Simulation summary

Q: What does RPBE on rescaled PBEsol geometries give for the (223) surface of CoSi2 (fluorite structure, unreconstructed, terrace ending in a whole Si-Co-Si layer, vicinal to (111), lowest-energy edge termination in PBEsol at midway chemical potentials, whose least coordinated atom is Si with 5 neighbours, with 1 more Si atom per period than the crystal and its terraces would have) (remark: not checked against measurements)?
A: The WF is 4.85 eV.

Q: What does r2SCAN-D4//ωB97X-D3(BJ) give for the reaction ZrH2F(g) + e⁻ → ZrHF⁻(g) + H(g) (remark: not checked against measurements)?
A: The thermodynamic threshold (T = 0 K) is 2.30 eV.

Task: estimate the HSE06 on r2SCAN+rVV10 geometries result for polar orthorhombic (Pca21) ZrO2 with Y on 6.25% of the cation sites and compensating vacancies on 1.56% of the O sites (clamped to the polar phase's (001) plane at -1% biaxial strain, in its own lowest orientation, one quasi-random Zr30Y2O63 cell) (remark: not checked against measurements).
Answer: E_HOMO − E_HOMO(polar Pca2_1 film), anion-aligned 0.00 eV and CBO with respect to the polar Pca21 film, aligned at the anions 0.00 eV

Q: What does r2SCAN+rVV10//rev-vdW-DF2 give for the decomposition of adsorbed cyclo[C(CHC)CCCHCH] to adsorbed cyclo[CCCCHCH] and adsorbed CHC on Ru(10-15) (remark: the same calculation in rev-vdW-DF2 missed its lab check)?
A: The activation energy from the adsorbed reactant is 1.21 eV.